crystal  case  functional  remark  result
atomic Si adsorbed on Ni-terminated δ-Ni2Si(100) (axes b < a < c)  -  rev-vdW-DF2  the surface itself rearranges  shortest bond from adsorbate Si to surface Ni 2.35 Å; shortest bond from adsorbate Si to surface Si 2.39 Å
amorphous InGaZnO_x (In/Ga/Zn molar ratio 5/1/6)  O atom (bonded to 2 In and 2 Zn; 3.66 Å from the defect) at an O vacancy (charge 0; the missing O was bonded to 2 In and 2 Zn; nearest metals Zn at 2.1 Å, In at 2.3 Å, Zn at 2.3 Å, In at 2.5 Å and Zn at 2.9 Å)  r2SCAN meta-GGA  such values missed their lab check; a learned potential made the glass; it may ionize in a larger cell  quadrupole coupling C_Q of ¹⁷O 1.85 MHz; field-gradient asymmetry η 0.77
F-43m GaAs containing 8.1×10²⁰ cm⁻³ of Be_Ga defects (3.7% of Ga sites)  periodic charge-neutral doping, pristine r2SCAN lattice constants, SOC not included  TASK on r2SCAN geometries  the same calculation in HSE06 missed its lab check  computed change in the band gap (undoped host with as many holes in jellium) 0.009 eV; rise of the absorption edge (undoped host with as many holes in jellium) 0.473 eV; optical effective mass (undoped host with as many holes in jellium) 0.406 m_e; unscreened plasma energy (undoped host with as many holes in jellium) 1.66 eV
vinyltrimethylsilane adsorbed on hydroxylated α-Al2O3(0001), with 15.3 bridging OH per nm²  undissociated, 0.73 molecules/nm²  RPBE-D3//r2SCAN+rVV10  not checked against measurements  adsorption energy (negative if bound) -0.66 eV